CaY2Se4 (P2/m)
functional: r2SCAN+rVV10
mass per unit volume: 4.53 g/cm3
E_compound − E_competing phases: 17 meV per atom
atomization energy per atom: 5.32 eV per atom
experiment: CaY2Se4 (Yb3Se4 type): density = 4.47 g/cm³ (X-ray)

ZnIBr (C2/m)
functional: r²SCAN
magnetic moment per atom: 0.00 μB per atom